Relaxed structures from a DFT study of Co substituting for Si at the (101) twin boundary in C54 TiSi2

They can include metastable forms and reference structures, such as a clean host or a free molecule. Learned potentials proposed many of the starting structures, and made any amorphous part.

A periodic cell (CoSi111Ti56, net moment 1.8 μB), relaxed in r2SCAN with the first 20 atoms held:
168
Lattice="8.228 4.885 0 -8.228 4.885 0 0 0 28.9399" pbc="T T T"
Si 2.457 2.661 0
Ti -3.067 2.868 0
Si -0.41 2.869 0
Si -6.571 5.103 0
Si 1.657 5.103 0
Si -3.704 5.312 0
Ti -1.047 5.31 0
Si 4.524 5.312 0
Ti 7.181 5.31 0
Si 2.457 7.546 0
Ti -3.067 7.753 0
Si -0.41 7.754 0
Ti 1.037 1.695 1.979
Ti -5.151 4.137 1.979
Ti 3.077 4.137 1.979
Ti 1.037 6.58 1.979
Ti 1.037 1.695 26.961
Ti -5.151 4.137 26.961
Ti 3.077 4.137 26.961
Ti 1.037 6.58 26.961
Si 0.29 4.135 2.039
Si -4.404 6.577 2.039
Si 3.824 6.577 2.039
Si 0.29 9.02 2.039
Si -1.759 1.705 2.068
Si -2.355 4.147 2.068
Si 5.872 4.147 2.068
Si -1.758 6.59 2.068
Si -0.305 0.541 4.131
Si -3.809 2.983 4.131
Ti -1.03 2.98 4.131
Si 1.76 2.954 4.096
Si 4.419 2.983 4.13
Si -5.873 5.396 4.096
Ti -3.084 5.423 4.131
Si -0.305 5.425 4.131
Si 2.354 5.396 4.096
Ti 5.145 5.423 4.131
Si 1.759 7.838 4.096
Ti -1.03 7.866 4.131
Si -2.362 1.817 6.206
Si 0.31 1.804 6.2
Si -4.423 4.247 6.2
Ti 1.029 4.244 6.179
Si 3.805 4.245 6.2
Si -1.752 4.261 6.206
Si 6.478 4.26 6.207
Ti -5.142 6.687 6.178
Si -2.364 6.703 6.206
Si 0.311 6.689 6.201
Ti 3.086 6.686 6.179
Ti 1.029 9.129 6.177
Ti -1.028 0.647 8.294
Ti -3.087 3.084 8.29
Si -0.311 3.085 8.276
Si 2.366 3.076 8.269
Ti 5.14 3.09 8.29
Si -6.476 5.517 8.265
Si -3.807 5.53 8.278
Ti -1.026 5.528 8.289
Si 1.749 5.515 8.266
Si 4.423 5.528 8.276
Si -0.311 7.974 8.274
Si 2.361 7.958 8.264
Ti 1.034 1.913 10.342
Si 0.31 4.348 10.347
Ti -5.142 4.351 10.337
Ti 1.022 6.794 10.341
Si 3.805 6.79 10.347
Si -1.758 1.929 10.382
Ti 3.092 4.347 10.356
Si -2.354 4.363 10.366
Si 5.868 4.367 10.379
Si -4.408 6.797 10.365
Si -1.772 6.81 10.361
Si 0.302 9.241 10.35
Si -3.818 3.195 12.443
Si 1.767 3.18 12.41
Si -5.873 5.62 12.402
Ti -3.095 5.618 12.448
Si -0.338 5.647 12.446
Si 2.345 5.623 12.41
Ti -1.021 8.093 12.437
Si 1.753 8.062 12.409
Si -0.309 0.759 12.463
Ti -1.042 3.197 12.51
Si 4.481 3.176 12.53
Ti 5.138 5.642 12.498
Si 0.421 2.026 14.47
Ti 3.079 2.015 14.47
Si -2.437 2.209 14.47
Ti -7.185 4.458 14.47
Si -4.51 4.468 14.47
Ti 1.04 4.47 14.47
Si 3.67 4.476 14.469
Si 6.515 4.558 14.47
Si -1.684 4.731 14.47
Si 0.297 6.918 14.47
Ti 3.048 6.914 14.47
Co -2.306 7.003 14.471
Ti -1.042 3.197 16.43
Si 4.482 3.176 16.409
Ti 5.138 5.642 16.442
Si -0.309 0.758 16.477
Si -3.818 3.195 16.496
Si 1.767 3.18 16.529
Si -5.873 5.62 16.537
Ti -3.095 5.618 16.492
Si -0.338 5.646 16.494
Si 2.345 5.623 16.53
Ti -1.021 8.093 16.502
Si 1.752 8.062 16.531
Si -1.758 1.928 18.558
Ti 1.034 1.913 18.597
Si 0.31 4.349 18.592
Ti 3.092 4.348 18.584
Ti -5.142 4.352 18.602
Si -2.354 4.362 18.574
Si 5.867 4.367 18.56
Si -4.408 6.797 18.574
Si -1.772 6.809 18.578
Ti 1.022 6.794 18.598
Si 3.805 6.791 18.592
Si 0.303 9.241 18.589
Ti -1.028 0.647 20.645
Ti -3.087 3.084 20.649
Si -0.311 3.085 20.663
Si 2.366 3.077 20.671
Ti 5.14 3.09 20.65
Si -6.476 5.517 20.674
Si -3.808 5.53 20.662
Ti -1.027 5.528 20.65
Si 1.749 5.515 20.674
Si 4.423 5.528 20.663
Si -0.311 7.973 20.666
Si 2.361 7.959 20.676
Si -2.363 1.817 22.733
Si 0.31 1.804 22.739
Si -4.423 4.247 22.739
Si 3.805 4.246 22.74
Si -1.752 4.26 22.734
Si 6.478 4.26 22.733
Si -2.364 6.702 22.734
Si 0.311 6.69 22.739
Ti 1.029 4.244 22.761
Ti -5.143 6.687 22.762
Ti 3.086 6.686 22.761
Ti 1.029 9.13 22.762
Si -0.305 0.54 24.809
Si -3.808 2.982 24.809
Ti -1.031 2.979 24.808
Si 1.759 2.954 24.844
Si 4.419 2.983 24.81
Si -5.873 5.397 24.844
Ti -3.083 5.422 24.809
Si -0.305 5.425 24.809
Si 2.355 5.397 24.844
Ti 5.145 5.422 24.809
Si 1.759 7.839 24.844
Ti -1.031 7.865 24.809
Si -1.758 1.705 26.872
Si -2.356 4.147 26.872
Si 0.29 4.135 26.901
Si 5.872 4.147 26.872
Si -4.404 6.578 26.902
Si -1.758 6.59 26.872
Si 3.824 6.577 26.901
Si 0.29 9.02 26.901

A periodic cell (CoSi111Ti56, net moment 1.8 μB), relaxed in r2SCAN with the first 20 atoms held:
168
Lattice="8.228 4.885 0 -8.228 4.885 0 0 0 28.9399" pbc="T T T"
Si 2.457 2.661 0
Ti -3.067 2.868 0
Si -0.41 2.869 0
Si -6.571 5.103 0
Si 1.657 5.103 0
Si -3.704 5.312 0
Ti -1.047 5.31 0
Si 4.524 5.312 0
Ti 7.181 5.31 0
Si 2.457 7.546 0
Ti -3.067 7.753 0
Si -0.41 7.754 0
Ti 1.037 1.695 1.979
Ti -5.151 4.137 1.979
Ti 3.077 4.137 1.979
Ti 1.037 6.58 1.979
Ti 1.037 1.695 26.961
Ti -5.151 4.137 26.961
Ti 3.077 4.137 26.961
Ti 1.037 6.58 26.961
Si 0.289 4.135 2.04
Si -4.405 6.577 2.04
Si 3.824 6.577 2.039
Si 0.288 9.02 2.041
Si -1.759 1.704 2.069
Si -2.357 4.147 2.068
Si 5.872 4.147 2.068
Si -1.759 6.589 2.068
Si -0.307 0.542 4.136
Si -3.811 2.981 4.135
Ti -1.034 2.98 4.133
Si 1.754 2.952 4.098
Si 4.415 2.982 4.133
Si -5.876 5.394 4.099
Ti -3.086 5.421 4.131
Si -0.31 5.425 4.134
Si 2.351 5.394 4.097
Ti 5.142 5.42 4.133
Si 1.755 7.837 4.097
Ti -1.034 7.865 4.132
Si -2.368 1.818 6.21
Si 0.299 1.806 6.213
Si -4.433 4.245 6.205
Ti 1.022 4.243 6.178
Si 3.795 4.245 6.202
Si -1.754 4.258 6.21
Si 6.47 4.257 6.208
Ti -5.149 6.687 6.183
Si -2.373 6.701 6.206
Si 0.306 6.687 6.204
Ti 3.079 6.684 6.181
Ti 1.019 9.126 6.177
Ti -1.034 0.642 8.289
Ti -3.096 3.083 8.295
Si -0.304 3.096 8.309
Si 2.35 3.071 8.274
Ti 5.137 3.08 8.297
Si -6.481 5.509 8.265
Si -3.812 5.525 8.276
Ti -1.044 5.529 8.295
Si 1.734 5.51 8.274
Si 4.418 5.523 8.278
Si -0.323 7.967 8.281
Si 2.358 7.954 8.261
Ti 1.014 1.906 10.337
Ti -5.157 4.348 10.339
Ti 3.069 4.354 10.348
Si -4.423 6.792 10.343
Ti 1.017 6.8 10.338
Si 0.284 9.236 10.345
Si -1.771 1.916 10.367
Si 5.871 4.347 10.384
Si -2.362 4.364 10.391
Si 3.786 6.783 10.353
Si 0.258 4.376 10.467
Si -1.688 6.735 10.462
Si -0.288 0.762 12.435
Si -3.836 3.181 12.433
Si 1.724 3.182 12.401
Si 4.395 3.207 12.416
Si -5.891 5.625 12.402
Si 2.114 5.621 12.407
Si 1.735 8.063 12.41
Ti -1.052 3.151 12.482
Ti -3.142 5.634 12.484
Ti 5.154 5.636 12.492
Co -0.496 5.664 12.514
Ti -1.045 8.136 12.508
Si 3.698 4.463 14.439
Si -1.579 4.737 14.425
Si 0.403 6.885 14.378
Si 0.404 2.018 14.47
Ti 3.072 2.017 14.464
Si -2.457 2.247 14.468
Ti 1.058 4.446 14.497
Ti -7.187 4.468 14.473
Si -4.532 4.457 14.464
Si 6.575 4.692 14.486
Ti 3.068 6.896 14.458
Si -2.428 7.119 14.455
Ti -1.024 3.21 16.435
Ti -3.056 5.641 16.424
Ti 5.158 5.641 16.448
Si -0.288 0.764 16.513
Si -3.814 3.202 16.496
Si 1.776 3.172 16.547
Si 4.418 3.201 16.485
Si -5.866 5.619 16.533
Si 2.367 5.62 16.531
Si -0.262 5.653 16.504
Ti -1.021 8.087 16.452
Si 1.764 8.054 16.521
Si -1.748 1.944 18.555
Ti 1.04 1.909 18.603
Ti -5.137 4.35 18.596
Si -2.349 4.382 18.555
Si 0.315 4.351 18.596
Ti 3.1 4.35 18.598
Si 5.887 4.377 18.559
Si -4.406 6.79 18.586
Si -1.744 6.82 18.558
Ti 1.042 6.795 18.598
Si 3.821 6.794 18.594
Si 0.314 9.234 18.593
Ti -1.019 0.649 20.641
Ti -3.077 3.09 20.641
Ti 5.148 3.09 20.642
Ti -1.02 5.532 20.643
Si -0.302 3.089 20.665
Si 2.371 3.071 20.674
Si -6.467 5.512 20.675
Si -3.795 5.53 20.661
Si 1.76 5.512 20.674
Si 4.433 5.531 20.666
Si -0.303 7.973 20.666
Si 2.372 7.955 20.674
Si -2.357 1.821 22.73
Si 0.316 1.805 22.738
Si -4.417 4.246 22.737
Si 3.81 4.246 22.738
Si -1.745 4.263 22.73
Si 6.483 4.263 22.729
Si -2.358 6.706 22.73
Si 0.316 6.689 22.738
Ti 1.034 4.245 22.761
Ti -5.136 6.687 22.762
Ti 3.092 6.686 22.762
Ti 1.035 9.13 22.761
Si -0.302 0.541 24.808
Si -3.805 2.983 24.808
Ti -1.027 2.98 24.807
Si 1.763 2.954 24.844
Si 4.423 2.983 24.808
Si -5.87 5.397 24.843
Ti -3.08 5.424 24.806
Si -0.302 5.426 24.808
Si 2.358 5.396 24.843
Ti 5.148 5.423 24.806
Si 1.762 7.839 24.844
Ti -1.027 7.866 24.806
Si -1.757 1.705 26.871
Si -2.355 4.148 26.871
Si 0.29 4.135 26.901
Si 5.873 4.148 26.871
Si -4.403 6.578 26.9
Si -1.757 6.59 26.871
Si 3.825 6.578 26.9
Si 0.29 9.021 26.901

A periodic cell (CoSi111Ti56, net moment 1.7 μB), relaxed in r2SCAN with the first 20 atoms held:
168
Lattice="8.228 4.885 0 -8.228 4.885 0 0 0 28.9399" pbc="T T T"
Si 2.457 2.661 0
Ti -3.067 2.868 0
Si -0.41 2.869 0
Si -6.571 5.103 0
Si 1.657 5.103 0
Si -3.704 5.312 0
Ti -1.047 5.31 0
Si 4.524 5.312 0
Ti 7.181 5.31 0
Si 2.457 7.546 0
Ti -3.067 7.753 0
Si -0.41 7.754 0
Ti 1.037 1.695 1.979
Ti -5.151 4.137 1.979
Ti 3.077 4.137 1.979
Ti 1.037 6.58 1.979
Ti 1.037 1.695 26.961
Ti -5.151 4.137 26.961
Ti 3.077 4.137 26.961
Ti 1.037 6.58 26.961
Si 0.29 4.135 2.038
Si -4.404 6.577 2.038
Si 3.824 6.577 2.038
Si 0.29 9.02 2.038
Si -1.758 1.705 2.067
Si -2.355 4.148 2.067
Si 5.872 4.148 2.068
Si -1.758 6.59 2.067
Si -0.306 0.541 4.129
Si -3.809 2.983 4.13
Ti -1.031 2.98 4.13
Si 1.76 2.953 4.094
Si 4.42 2.983 4.129
Si -5.874 5.396 4.093
Ti -3.084 5.423 4.13
Si -0.306 5.426 4.13
Si 2.354 5.396 4.095
Ti 5.144 5.423 4.13
Si 1.76 7.838 4.095
Ti -1.03 7.865 4.13
Si -2.363 1.819 6.205
Si 0.312 1.804 6.197
Si -4.425 4.246 6.198
Ti 1.028 4.244 6.174
Si 3.804 4.246 6.198
Si -1.752 4.261 6.205
Si 6.477 4.261 6.204
Ti -5.141 6.686 6.173
Si -2.362 6.704 6.205
Si 0.31 6.689 6.199
Ti 3.086 6.686 6.176
Ti 1.028 9.13 6.173
Ti -1.028 0.643 8.289
Ti -3.09 3.089 8.29
Si -0.314 3.089 8.266
Si 2.365 3.071 8.258
Ti 5.142 3.089 8.294
Si -6.473 5.512 8.259
Si -3.802 5.531 8.273
Ti -1.028 5.533 8.288
Si 1.751 5.513 8.261
Si 4.424 5.529 8.274
Si -0.31 7.973 8.274
Si 2.361 7.956 8.262
Ti 1.037 1.913 10.326
Ti 3.078 4.346 10.342
Ti -5.142 4.351 10.335
Si 0.306 4.353 10.337
Si -4.418 6.79 10.344
Ti 1.029 6.8 10.332
Si 3.808 6.792 10.347
Si -1.753 1.922 10.363
Si -2.357 4.378 10.369
Si 5.867 4.375 10.378
Si -1.762 6.821 10.375
Si 0.297 9.242 10.355
Si -3.808 3.194 12.447
Ti -1.026 3.202 12.43
Si 4.399 3.195 12.443
Si -5.883 5.622 12.409
Si 2.348 5.613 12.399
Si -0.279 5.654 12.431
Si 1.754 8.064 12.401
Si -0.249 0.774 12.461
Si 1.687 3.127 12.466
Ti -3.069 5.63 12.503
Ti 5.142 5.638 12.497
Ti -1.039 8.088 12.494
Ti 3.052 2.017 14.47
Co 0.278 2.135 14.47
Si -2.3 2.216 14.47
Ti -7.177 4.471 14.47
Si -4.537 4.46 14.47
Ti 1.059 4.54 14.47
Si 3.692 4.461 14.47
Si -1.598 4.627 14.47
Si 6.67 4.751 14.47
Si 0.403 6.938 14.47
Ti 3.075 6.903 14.47
Si -2.438 7.12 14.47
Ti -3.069 5.63 16.437
Ti 5.141 5.637 16.443
Ti -1.039 8.088 16.446
Si -0.248 0.773 16.479
Si 1.687 3.126 16.474
Si -3.808 3.193 16.493
Ti -1.026 3.202 16.509
Si 4.398 3.195 16.497
Si -5.882 5.621 16.531
Si 2.348 5.612 16.541
Si -0.279 5.654 16.509
Si 1.753 8.063 16.539
Si -1.753 1.922 18.577
Ti 1.037 1.913 18.614
Ti 3.079 4.346 18.598
Ti -5.141 4.351 18.605
Si -2.357 4.378 18.571
Si 0.306 4.353 18.602
Si 5.867 4.375 18.562
Si -4.418 6.79 18.595
Si -1.762 6.821 18.565
Ti 1.029 6.8 18.608
Si 3.808 6.792 18.592
Si 0.298 9.243 18.584
Ti -3.09 3.088 20.649
Ti 5.142 3.088 20.646
Ti -1.028 0.643 20.651
Si -0.313 3.089 20.674
Si 2.365 3.071 20.682
Si -6.473 5.512 20.681
Si -3.803 5.531 20.667
Ti -1.028 5.533 20.651
Si 1.751 5.513 20.679
Si 4.424 5.528 20.666
Si -0.31 7.973 20.666
Si 2.36 7.956 20.678
Si -2.363 1.819 22.735
Si 0.312 1.804 22.742
Si -4.424 4.246 22.742
Si 3.804 4.246 22.742
Si -1.752 4.261 22.735
Si 6.477 4.261 22.736
Si -2.362 6.704 22.734
Si 0.31 6.69 22.74
Ti 1.028 4.245 22.766
Ti -5.141 6.686 22.767
Ti 3.086 6.686 22.764
Ti 1.028 9.13 22.767
Si -0.306 0.541 24.811
Si -3.809 2.983 24.811
Ti -1.031 2.98 24.81
Si 1.76 2.954 24.846
Si 4.42 2.983 24.811
Si -5.874 5.396 24.846
Ti -3.084 5.423 24.81
Si -0.306 5.425 24.811
Si 2.354 5.396 24.846
Ti 5.144 5.423 24.81
Si 1.76 7.839 24.846
Ti -1.03 7.865 24.81
Si -1.759 1.705 26.872
Si -2.355 4.147 26.873
Si 0.289 4.136 26.901
Si 5.872 4.147 26.872
Si -4.403 6.577 26.902
Si -1.758 6.59 26.872
Si 3.824 6.578 26.902
Si 0.29 9.02 26.902

A periodic cell (CoSi111Ti56, net moment 2.1 μB), relaxed in r2SCAN with the first 20 atoms held:
168
Lattice="8.228 4.885 0 -8.228 4.885 0 0 0 28.9399" pbc="T T T"
Si 2.457 2.661 0
Ti -3.067 2.868 0
Si -0.41 2.869 0
Si -6.571 5.103 0
Si 1.657 5.103 0
Si -3.704 5.312 0
Ti -1.047 5.31 0
Si 4.524 5.312 0
Ti 7.181 5.31 0
Si 2.457 7.546 0
Ti -3.067 7.753 0
Si -0.41 7.754 0
Ti 1.037 1.695 1.979
Ti -5.151 4.137 1.979
Ti 3.077 4.137 1.979
Ti 1.037 6.58 1.979
Ti 1.037 1.695 26.961
Ti -5.151 4.137 26.961
Ti 3.077 4.137 26.961
Ti 1.037 6.58 26.961
Si 0.29 4.134 2.039
Si -4.405 6.576 2.038
Si 3.823 6.576 2.039
Si 0.291 9.019 2.039
Si -1.759 1.704 2.067
Si -2.355 4.146 2.067
Si 5.872 4.146 2.068
Si -1.758 6.589 2.068
Si -0.307 0.537 4.13
Si 1.76 2.947 4.094
Si -3.808 2.981 4.13
Ti -1.03 2.977 4.13
Si 4.42 2.978 4.131
Si -5.873 5.39 4.096
Ti -3.083 5.42 4.131
Si -0.306 5.422 4.131
Si 2.353 5.388 4.094
Ti 5.143 5.419 4.132
Si 1.762 7.832 4.095
Ti -1.029 7.861 4.132
Si -2.36 1.813 6.205
Si 0.315 1.796 6.198
Si -4.421 4.239 6.202
Ti 1.029 4.234 6.174
Si 3.803 4.237 6.201
Si -1.751 4.257 6.207
Si 6.478 4.255 6.206
Ti -5.14 6.68 6.176
Si -2.366 6.7 6.212
Si 0.313 6.68 6.199
Ti 3.091 6.676 6.168
Ti 1.026 9.121 6.172
Si 2.358 7.928 8.244
Ti -1.026 0.639 8.291
Ti -3.086 3.078 8.29
Si -0.312 3.082 8.271
Si 2.371 3.053 8.269
Ti 5.138 3.08 8.303
Si -6.467 5.496 8.257
Si -3.811 5.525 8.297
Ti -1.027 5.525 8.292
Si 1.753 5.495 8.259
Si 4.431 5.52 8.271
Si -0.313 7.964 8.273
Ti 1.033 1.905 10.327
Ti -5.151 4.307 10.301
Si 0.318 4.341 10.346
Ti 3.097 4.343 10.34
Ti 1.039 6.784 10.332
Si 3.812 6.772 10.339
Si 0.312 9.222 10.346
Si -1.744 1.913 10.39
Si -2.351 4.364 10.367
Si 5.881 4.368 10.383
Si -4.479 6.747 10.434
Si -1.767 6.81 10.377
Si -0.059 0.757 12.43
Si 1.779 3.131 12.427
Si -3.842 3.214 12.414
Co -5.688 5.639 12.405
Si -0.273 5.645 12.427
Si 2.339 5.63 12.403
Si 1.777 8.135 12.378
Ti -1.033 3.193 12.488
Si 4.385 3.182 12.45
Ti -3.012 5.637 12.496
Ti 5.145 5.64 12.487
Ti -1.035 8.092 12.493
Si -4.578 4.504 14.382
Si 0.426 2.038 14.468
Ti 3.068 2.067 14.519
Si -2.439 2.23 14.46
Ti -7.177 4.475 14.485
Ti 1.054 4.48 14.477
Si 3.704 4.486 14.475
Si -1.651 4.674 14.474
Si 6.585 4.708 14.45
Si 0.429 6.918 14.458
Ti 3.079 6.917 14.469
Si -2.45 7.137 14.477
Ti -3.093 5.656 16.439
Ti -1.031 8.103 16.444
Si -0.292 0.776 16.509
Si -3.835 3.221 16.49
Ti -1.04 3.214 16.456
Si 4.406 3.223 16.524
Si -5.871 5.636 16.55
Si 2.36 5.64 16.544
Si -0.29 5.659 16.504
Ti 5.152 5.659 16.456
Si 1.766 8.078 16.543
Si 1.749 3.204 16.556
Ti 1.026 1.921 18.609
Si -1.76 1.952 18.57
Ti -5.144 4.364 18.606
Si -2.362 4.393 18.562
Si 0.302 4.365 18.601
Ti 3.085 4.366 18.61
Si 5.875 4.394 18.569
Si -4.422 6.807 18.607
Si -1.759 6.837 18.564
Ti 1.03 6.808 18.606
Si 3.815 6.809 18.595
Si 0.306 9.247 18.602
Ti -3.086 3.101 20.649
Ti 5.143 3.101 20.65
Ti -1.031 5.543 20.646
Ti -1.028 0.657 20.65
Si -0.311 3.099 20.671
Si 2.362 3.08 20.682
Si -6.476 5.521 20.681
Si -3.805 5.541 20.671
Si 1.75 5.523 20.68
Si 4.423 5.542 20.671
Si -0.31 7.983 20.67
Si 2.362 7.964 20.68
Si -2.363 1.828 22.735
Si 0.31 1.811 22.743
Si -4.425 4.253 22.744
Si -1.752 4.27 22.734
Si 3.804 4.254 22.743
Si 6.476 4.27 22.735
Si -2.362 6.713 22.735
Si 0.309 6.696 22.742
Ti 1.028 4.251 22.766
Ti -5.143 6.693 22.767
Ti 3.085 6.694 22.766
Ti 1.028 9.136 22.766
Si -0.305 0.545 24.811
Si -3.809 2.987 24.811
Ti -1.031 2.985 24.809
Si 1.76 2.958 24.846
Si 4.419 2.988 24.811
Si -5.874 5.4 24.846
Ti -3.083 5.428 24.809
Si -0.305 5.43 24.811
Si 2.354 5.4 24.846
Ti 5.144 5.427 24.81
Si 1.759 7.843 24.846
Ti -1.031 7.87 24.81
Si -1.759 1.707 26.872
Si -2.356 4.15 26.872
Si 0.289 4.136 26.901
Si 5.873 4.149 26.872
Si -4.403 6.578 26.902
Si -1.758 6.592 26.872
Si 3.825 6.578 26.902
Si 0.289 9.021 26.901

A slab (CoSi111Ti56, net moment 0.3 μB), relaxed in r2SCAN with the first 20 atoms held:
168
Lattice="8.228 4.885 0 -8.228 4.885 0 0 0 39.89" pbc="T T F"
Ti 1.039 1.684 16.907
Ti -5.15 4.126 16.907
Ti 3.078 4.126 16.907
Ti 1.039 6.569 16.907
Si 2.454 2.659 18.899
Ti -3.07 2.854 18.903
Si -0.406 2.855 18.904
Si -6.565 5.101 18.899
Si 1.663 5.101 18.899
Si -3.705 5.297 18.904
Ti -1.041 5.296 18.903
Si 4.523 5.297 18.904
Ti 7.187 5.296 18.903
Si 2.454 7.544 18.899
Ti -3.07 7.739 18.903
Si -0.406 7.74 18.904
Ti 1.041 1.681 20.889
Ti -5.151 4.123 20.889
Ti 3.077 4.123 20.889
Ti 1.041 6.566 20.889
Si 4.566 3.24 6.177
Si -0.52 0.854 6.386
Si 1.52 3.467 6.428
Si 2.53 5.713 6.424
Ti -1.104 3.258 6.509
Si -6.554 4.861 6.484
Ti -3.088 5.624 6.495
Ti 5.158 5.645 6.457
Si -0.267 5.664 6.478
Ti -1.005 8.114 6.493
Si -3.745 3.181 6.577
Co 2.978 1.82 6.806
Si -1.797 1.893 8.528
Ti 0.972 1.919 8.488
Ti -5.121 4.339 8.54
Ti 3.087 4.273 8.469
Si 5.841 4.323 8.498
Si 0.285 4.379 8.53
Si -1.732 6.785 8.516
Ti 1.034 6.832 8.451
Si 3.727 6.756 8.486
Si 0.287 9.242 8.543
Si -2.357 4.342 8.566
Si -4.306 6.735 8.723
Ti -1.028 0.627 10.595
Ti -3.099 3.059 10.628
Si -0.317 3.071 10.624
Si 2.366 3.071 10.607
Ti 5.16 3.065 10.614
Si -6.477 5.53 10.605
Ti -1.022 5.516 10.628
Si 1.751 5.534 10.573
Si 4.403 5.503 10.605
Si -0.284 7.952 10.629
Si 2.369 7.977 10.62
Si -3.798 5.488 10.7
Si -2.372 1.799 12.697
Si 0.307 1.798 12.693
Si -4.442 4.226 12.725
Si -1.749 4.242 12.702
Ti 1.031 4.239 12.691
Si 3.809 4.231 12.688
Si 6.486 4.249 12.693
Ti -5.15 6.676 12.713
Si -2.358 6.689 12.708
Si 0.314 6.68 12.703
Ti 3.085 6.668 12.699
Ti 1.03 9.124 12.703
Si -0.303 0.525 14.762
Si 1.755 2.947 14.788
Si -3.804 2.96 14.773
Ti -1.032 2.963 14.77
Si 4.417 2.965 14.765
Si -5.876 5.388 14.797
Ti -3.083 5.403 14.773
Si -0.303 5.408 14.769
Si 2.358 5.386 14.789
Ti 5.148 5.402 14.768
Ti -1.031 7.85 14.768
Si 1.762 7.829 14.791
Si -1.756 1.69 16.835
Si -2.354 4.133 16.836
Si 5.873 4.133 16.834
Si -1.757 6.576 16.834
Si 0.293 4.124 16.862
Si -4.403 6.566 16.862
Si 3.824 6.564 16.863
Si 0.291 9.008 16.861
Si 0.291 4.121 20.943
Si -4.402 6.564 20.943
Si 3.826 6.564 20.943
Si 0.291 9.007 20.943
Si -1.756 1.69 20.973
Si -2.354 4.132 20.973
Si 5.874 4.132 20.973
Si -1.757 6.575 20.972
Si -0.305 0.525 23.038
Si 1.76 2.939 23.003
Si -3.806 2.968 23.038
Ti -1.03 2.966 23.039
Si 4.423 2.968 23.037
Si -5.871 5.382 23.004
Ti -3.08 5.408 23.04
Si -0.305 5.41 23.036
Si 2.357 5.382 23.004
Ti 5.147 5.408 23.038
Ti -1.029 7.85 23.038
Si 1.762 7.825 23.003
Si -2.361 1.805 25.115
Si 0.313 1.788 25.108
Si -4.418 4.233 25.109
Si -1.747 4.249 25.119
Ti 1.033 4.227 25.084
Si 3.806 4.231 25.108
Si 6.476 4.249 25.112
Ti -5.141 6.672 25.085
Si -2.363 6.691 25.119
Si 0.314 6.67 25.103
Ti 3.088 6.672 25.085
Ti 1.032 9.113 25.084
Ti -1.032 0.63 27.203
Ti -3.086 3.075 27.2
Si -0.308 3.071 27.18
Si 2.375 3.061 27.173
Ti 5.149 3.077 27.21
Si -6.472 5.503 27.167
Si -3.804 5.52 27.191
Ti -1.026 5.521 27.211
Si 1.75 5.495 27.17
Si 4.429 5.513 27.182
Si 2.365 7.941 27.168
Si -0.321 7.953 27.162
Ti -5.146 4.34 29.243
Ti 1.033 6.771 29.24
Si 3.805 6.772 29.235
Si 0.303 9.198 29.202
Si -1.758 1.93 29.283
Ti 1.039 1.892 29.25
Si 0.297 4.33 29.258
Ti 3.082 4.334 29.258
Si -2.355 4.367 29.28
Si 5.853 4.381 29.309
Si -4.392 6.788 29.272
Si -1.737 6.831 29.321
Si -0.196 0.724 31.191
Si -3.881 3.178 31.29
Si 1.772 3.165 31.342
Si -5.863 5.619 31.322
Si -0.301 5.637 31.335
Si 2.321 5.608 31.314
Si 1.739 8.05 31.314
Ti -1.039 3.153 31.426
Si 4.46 3.174 31.403
Ti -3.079 5.587 31.387
Ti 5.127 5.656 31.423
Ti -1.048 8.107 31.499
Si 3.643 4.478 33.319
Si 6.903 5.43 33.298
Ti 3.06 2.011 33.4
Si -2.739 2.573 33.439
Ti -7.16 4.476 33.358
Si -4.593 4.477 33.369
Ti 1.066 4.488 33.387
Si -1.492 4.693 33.446
Si 0.34 6.926 33.394
Ti 2.978 6.91 33.378
Si 0.532 2.09 33.507
Si -2.577 6.867 33.533
